Computed values

* orthorhombic Ba4SeTe3 in Pmmm, 4.5 GPa: DFT-r2SCAN static dielectric constant 10.8
* tetragonal Li2NaTaS4 in P-42m, +4.5% biaxial strain parallel to (001): r²SCAN+D3(BJ) static dielectric constant 3.7
* tetragonal CsRbCaH4 in I4mm: DFT-r2SCAN static dielectric constant 8.4
* tetragonal Mg5Se2Te3 in I-4m2, [001] axis strained uniaxially by +0.8%: DFT-PBEsol static dielectric constant 7.8